{"compound": "CuNi5Te8", "space_group": "I-4m2", "system": "neutral Ni vacancy (4-fold site), 28-atom cell", "method": "hybrid DFT (HSE06)", "average DOS within approximately ±0.4 eV of the Fermi level [states/eV per atom]": 0.473}
{"compound": "GaZnCuY₃Mg₃", "space_group": "P3", "system": "neutral interstitial C atom, 27 atoms per supercell, pure elements as reference", "method": "hybrid DFT (HSE06)", "remark": "doubtful: it includes the strain energy of another functional's geometry", "formation energy [eV]": 0.57}
{"compound": "Ag₃LiBr₄", "space_group": "I4̄2m", "system": "neutral Li vacancy, 32-atom supercell", "method": "revTPSS", "calculated max. energy gap near E_F [eV]": 1.975, "calculated energy gap between occupied and unoccupied states [eV]": 0.000}
{"compound": "Al₃Zn₂Y₃ (110) surface", "space_group": "Cmcm", "system": "film thickness 8.1 Å", "method": "DFT (r2SCAN)", "mean nearest-neighbour (NN) spacing [Å]": 2.720, "geometric slab thickness excluding atomic radii [Å]": 6.993, "shortest interatomic distance [Å]": 2.548}
{"compound": "Zn₂AuBaGe", "space_group": "I4mm", "system": "Ag replacing Au, 1 out of 5", "method": "PBEsol+D3(BJ)", "average DOS within approximately ±0.4 eV of the Fermi level [states/eV per atom]": 0.392}
{"compound": "CrCu₂Se₄", "system": "Ga replacing Cu in a sheet, 1 out of 8", "method": "hybrid DFT (HSE06)", "IP [eV]": 5.76}
{"compound": "Ge₇S₂Se₂Te₃", "space_group": "Cm", "system": "neutral Ge-on-Te antisite (site 2 of 3), 56-atom supercell", "method": "DFT (r2SCAN)", "calculated max. energy gap near E_F [eV]": 0.206, "calculated energy gap between occupied and unoccupied states [eV]": 0.000}
{"compound": "InAu₄Sc₅ (101) surface", "space_group": "P4/mmm", "system": "film thickness 6.6 Å", "method": "hybrid DFT (HSE06)", "workfunction [eV]": 3.58}